Within DFT-r2SCAN, the (001) face of barium bismuth oxide Ba5Bi2O2 in C2/m (15.5 Å thin film) is found to have an E_vac − E_CBM of 1.69 eV.
The (110) face of CaIrO3-type magnesium metasilicate (7.7 Å thin film) was studied in PBEsol+D3(BJ), where its E_vac − E_CBM equals 2.95 eV.
The (010) face of yttrium scandium indium nitride YScIn2N4 in P2_1/m (8.3 Å thin film) was studied in DFT-r2SCAN, where its E_vac − E_CBM equals 3.79 eV.
Experiment gives ZnSe (F-43m) an electron affinity of 4.09 eV (300 K). Within HISS, the (11-20) face of zinc monoselenide in R3m (4.0 Å thin film) is found to have an E_vac − E_CBM of 2.91 eV.
A 2D form of Sn2TeS6 in P-31m (4 layers thick) was studied in revTPSS, where its E_vac − E_CBM equals 4.93 eV.
The (10-10) face of lead cadmium selenide PbCdSe2 in P6_3mc (3.7 Å thin film) was studied in rev-vdW-DF2, where its E_vac − E_CBM equals 4.08 eV.
Within DFT-r2SCAN, the (010) face of lithium barium zirconium sulfide Li2Ba2ZrS5 in C2/m (4.0 Å thin film) is found to have an E_vac − E_CBM of 2.63 eV.
A sheet of ScSb5Se6Te3 in Cm (2 layers) was studied in DFT (LDA) (remark: doubtful), where its E_vac − E_CBM equals 3.92 eV.